We ran r²SCAN+U on Br6 Fr3 U1 (P2_1/c) and found that its ΔEf is -1.94 eV per atom.
We ran r2SCAN on Fe1 Ir1 Ru1 Ta1 (Pmmm) and found that its nearest-neighbour Fe–Ir distance is 2.66 Å and its nearest-neighbour Ta–Ru distance is 2.66 Å.
We ran r²SCAN+U on O3 V1 Zn1 (C2/c) and found that its magnetization is 0.22 T.
When Na4 O5 Tc1 (P-1) is calculated with r2SCAN, the electron band mass is 14.00 m₀.